{"compound": "hexagonal ZnO", "space_group": "No. 186", "system": "(0001) intrinsic stacking fault with ...ABABCBCB... stacking", "method": "r2SCAN", "expansion normal to the fault [Å]": 0.012, "step in an electron's potential energy across the fault (going towards the cation face) [eV]": -0.082}
{"compound": "hexagonal Re", "space_group": "No. 194", "system": "(0001) intrinsic stacking fault with ...ABABCBCB... stacking, ε⊥ = −3% (tension positive), energies as enthalpies at the resulting constant normal stress", "method": "r2SCAN", "remark": "rough", "expansion normal to the fault [Å]": 0.00}
{"compound": "cubic ZnS", "space_group": "No. 216", "system": "(111) coherent twin boundary, rotational twin, in-plane biaxial tension, ε = +2%", "method": "r2SCAN", "expansion normal to the fault [Å]": 0.011, "step in an electron's potential energy across the fault (going towards the cation face) [eV]": 0.024}
{"compound": "cubic Al3Sc", "space_group": "No. 221", "system": "superlattice intrinsic stacking fault on the (111) plane, fault vector 1/3[-1-12], 3% compressive strain normal to the plane, including work against the constant stress", "method": "r2SCAN", "remark": "rough", "expansion normal to the fault [Å]": -0.12}
{"compound": "hexagonal Ti", "space_group": "No. 194", "system": "(0001) intrinsic stacking fault with ...ABABCBCB... stacking, stretched by 3% perpendicular to the plane, with the work term for that constant stress included", "method": "r2SCAN", "remark": "rough", "expansion normal to the fault [Å]": 0.05}
{"compound": "cubic InP", "space_group": "No. 216", "system": "antiphase domain boundary on (110), slid off the ideal structure parallel to the fault plane, biaxially compressed by 2% in that plane", "method": "r2SCAN", "expansion normal to the fault [Å]": 0.004}
{"compound": "cubic Cu3Pt", "space_group": "No. 221", "system": "(111) coherent twin boundary", "method": "r2SCAN", "remark": "rough", "expansion normal to the fault [Å]": -0.02}
{"compound": "Ru", "space_group": "P63/mmc", "system": "I1 stacking fault on (0001), under 3% compressive strain along the plane's normal, counting the work against that constant stress", "method": "r2SCAN", "remark": "rough", "expansion normal to the fault [Å]": 0.03}
{"compound": "Ge", "space_group": "Fd-3m", "system": "coherent twin boundary on (111), with 10×10²⁰ free holes per cm³", "method": "r2SCAN", "expansion normal to the fault [Å]": 0.027}
{"compound": "the intrinsic stacking fault on (111) in a random zinc-blende GaAs0.917Bi0.083 alloy", "system": "without segregation", "method": "r2SCAN", "expansion normal to the fault [Å]": 0.033}
{"compound": "cubic Ag", "space_group": "No. 225", "system": "intrinsic stacking fault (ISF) on (111), ε⊥ = −3% (tension positive), energies as enthalpies at the resulting constant normal stress", "method": "r2SCAN", "remark": "rough", "expansion normal to the fault [Å]": 0.02}
{"compound": "GaP", "space_group": "P63mc", "system": "inversion domain boundary of the type IDB* on (11-20)", "method": "r2SCAN", "expansion normal to the fault [Å]": 0.086}
{"compound": "cubic GaAs", "space_group": "No. 216", "system": "antiphase domain boundary on (110), after shear displacement parallel to the boundary plane, starting from the ideal structure", "method": "r2SCAN", "expansion normal to the fault [Å]": 0.043}
{"compound": "cubic CdTe", "space_group": "No. 216", "system": "antiphase domain boundary on (110), translated parallel to the fault from the ideal position, stretched 3% perpendicular to it at constant stress, mechanical work included", "method": "r2SCAN", "expansion normal to the fault [Å]": 0.172}
{"compound": "tetragonal TiAl", "space_group": "No. 123", "system": "superlattice intrinsic stacking fault on the (111) plane, 1/6[11-2] translation across the fault plane", "method": "r2SCAN", "remark": "rough", "expansion normal to the fault [Å]": -0.02}
{"compound": "cubic GaSb", "space_group": "No. 216", "system": "(111) coherent twin boundary, rotational twin, in-plane biaxial tension, ε = +2%", "method": "r2SCAN", "expansion normal to the fault [Å]": 0.018, "step in an electron's potential energy across the fault (going towards the cation face) [eV]": -0.002}